Calculated properties

## alpha-quartz SiO₂ (space group No. 154), pair made of substitutional Mg on the Si site and an O monovacancy, charge -1, spin 1/2, about C1 symmetry, nucleus: O with 2 Si at 1.61 Å, 1.61 Å from the atom with the most spin
PBEsol on HSE06 geometries results
isotropic hyperfine interaction with the oxygen-17 nucleus: -79.4 MHz
¹⁷O anisotropic HFCC A_aniso (A∥ = A_iso + 2A_aniso): -7.98 MHz
¹⁷O quadrupole coupling constant: -5.23 MHz
net spin within the atom's Voronoi cell: 0.056 electrons